Computed values

W(110), with half a layer of O in threefold hollows (2×1), after adsorbing 14.2 Cl per nm², reaction Cl(g) → Cl(surface), 1.13 nm² cell
functional: r2SCAN+rVV10
remark: this method missed its lab check; a rebuilt layer, which a real surface needn't reach
mean reaction energy (from zero up to this coverage): -2.89 eV

aqueous [Ce(C6H5O7)(OH)(H2O)4]⁻ ion, distorted dodecahedral, doublet, ligand bound by 1 alcohol OH and 2 carboxyl O, protonated at coordinated alcohol O; ligand, in any protonation state: citrate
functional: ωB97M-V/SMD//B3LYP-D4 with no outer waters
HOMO energy: -8.254 eV
LUMO energy (may be a diffuse state): 0.500 eV
continuum solvation energy: -478.1 kJ/mol
dipole moment (about the center of mass): 25.60 D

the reaction TiCp2* → Ti(cyclo[CCHCHCHCH])(Cp)* + H* on Si/Ti-terminated Ti5Si3(0001)
functional: harmonic transition-state theory on rev-vdW-DF2
remark: this method missed its lab check on barriers; the program warned about an electronic state; an adsorbate's ring lies on the surface, and has nearly left its metal
log10 of the backward rate constant in s⁻¹ (300 °C, per site at unit coverages): -4.0

fluorinated α-Al2O3(0001), with 5.1 terminal F and 5.1 bridging F per nm², recoil ejection of Al from the surface, kick along the outward normal to the Al atom, which has 5 Al-O and 1 Al-F bonds to the surface and lies 3.24 Å below the highest atom, 1.37 nm² cell at 0 K
functional: RPBE on r2SCAN geometries
remark: not checked against measurements
frozen-atom removal energy (to take neutral Al far away with every atom frozen): 14.62 eV